Computed values

compound  case  functional  outward normal displacement Δz of WF at 16.11 fs [Å]  outward normal displacement Δz of WF at 33.52 fs [Å]  outward normal displacement Δz of WF at 51.32 fs [Å]  outward normal displacement Δz of WF at 74.58 fs [Å]  outward normal displacement Δz of WF at 98.11 fs [Å]  outward normal displacement Δz of WF at 132.54 fs [Å]
clean W(110) surface after addition of 4.7 F/nm²  recoil ejection of WF from the surface, WF incl. shared ligands, outward surface-normal recoil of 11.75 eV (one trajectory), 10 W-W, 1 W-F, 1 F-W surface bonds, W 1.52 Å below the top atom, 0.85 nm² cell, 0 K  r²SCAN molecular dynamics  0.530  1.05  1.52  2.05  2.50  3.03